## ScMoO4 (#60)
r2SCAN+U results
net magnetic moment μ: 0.00 μ_B/atom

## Ca3TaN3 (#63)
r²SCAN results
root-mean-square displacement of calcium atoms along a at 298 K: 0.083 Å
r.m.s. amplitude of vibration of calcium parallel to the b axis at 298 K: 0.089 Å
rms displacement of Ca along c at 298 K: 0.082 Å
root-mean-square displacement of tantalum atoms along a at 298 K: 0.065 Å
r.m.s. amplitude of vibration of tantalum parallel to the b axis at 298 K: 0.064 Å
rms displacement of Ta along c at 298 K: 0.066 Å